CuPt$_3$Y$_2$ (space group P6$_3$/mmc, hexagonal), (10-10) surface plane, 4.7 Å thick film by r2SCAN meta-GGA -> vacuum work function 3.58 eV
antifluorite Rb$_2$O, (110) surface plane, 19.0 Å thick film by r2SCAN meta-GGA -> surface energy per unit area 0.31 J m-2
LuBiO4 (space group P2/c), (001) surface, 10.8 Å film by r2SCAN meta-GGA -> mean NN distance 2.062 angstrom, z$_{max}$ − z$_{min}$ of the slab's atomic positions 10.24 angstrom, smallest interatomic separation 2.006 angstrom
ordered HfSn$_{0.5}$Ge$_{0.5}$O$_4$ (space group Pmmm, orthorhombic), neutral point defect $\mathrm{V_{Hf}}$ (site 2 of 3), 24-atom supercell, referenced to the pure elements by r2SCAN meta-GGA -> formation energy E$_f$ 18.14 eV